AgCuNiSn (1 1 0) [F-43m], 4.4 Å film by PBE → surface energy γ 0.8 J m⁻²
magnesium carbonate (1 1 0) [Pnma], 7.0 Å film by LDA (remark: doubtful: it includes the strain energy of another functional's geometry) → surface energy γ 1.0 J m⁻²
Sn3Bi2 (0001) [P-3m1], 7.0 Å film by PBE → surface energy γ 0.1 J m⁻²
orthorhombic tridymite (silica) [C222_1], (1 1 0) facet, 13.1 Å film by r2SCAN+D3(BJ) (remark: doubtful: it includes the strain energy of another functional's geometry) → surface energy γ 2.0 J m⁻² [experiment: SiO2 (phase not stated): mean surface energy = 0.307 J/m² (silica)]
Sc2TaNbO8 (0 0 1) [Immm], 6.8 Å film by r2SCAN → surface energy γ 0.5 J m⁻²
elpasolite Cs2KScCl6 (1 1 0) [Fm-3m], 7.8 Å film by PBE → surface energy γ 0.1 J m⁻²
rock-salt zirconium nitride (1 1 0) [Fm-3m], 9.6 Å film by LDA (remark: doubtful: it includes the strain energy of another functional's geometry) → surface energy γ 3.1 J m⁻²
chalcopyrite MgSiN2 [I-42d], (110) surface, 4.9 Å film by TPSS (remark: doubtful: it includes the strain energy of another functional's geometry) → surface energy γ 2.1 J m⁻²